Simulation summary

With PBE+U, we obtain for CaNi2Nb2O7 (I4/mmm, #139) a maximum local spin moment of 1.010 Bohr magnetons. With GGA-PBEsol, we obtain for ordered Al0.75Ga0.25As (R3m, #160) a mean atomic volume of 23.3 Å3/atom.